## rutile GeO2 (P42/mnm), Mo substitutional on Ge, substitution level 1/16
rev-vdW-DF2+U results
total magnetization of the cell: 2 μ_B

## AlGa3S2Se4 (P1)
r²SCAN results
atomic volume: 24.3 Å^3/atom

## Sr2CaIr (Pnma), Fe substitutional on Ir, substitution level 1/8
GGA-PBEsol results
remark: doubtful: the cell isn't fully relaxed
DOS near EF (about ±0.4 eV): 0.665 states/eV per atom
spin polarization near the Fermi level: -16.55 %
total magnetization of the cell: 1.296 μ_B
largest single-site spin moment (m_max): 2.523 μ_B

## YScB4 (P6/mmm)
r²SCAN+rVV10 results
DOS near EF (about ±0.4 eV): 0.286 states/eV per atom

## TiRh5Zn2 (I4/mmm), (100) surface, 3.9 Å film
r²SCAN results
specific surface energy: 2.28 J/m2

## Mg3NiO4 (Pm-3m)
optPBE-vdW results
largest single-site spin moment (m_max): 1.273 μ_B

## Ta3RhPt2 (P4/mmm)
PET-MAD-S 1.6 (machine-learned potential) results
bulk modulus K: 231 GPa

## Y3BiC6N12 (R3)
r²SCAN results
remark: doubtful
CBM effective mass: 2.48 m0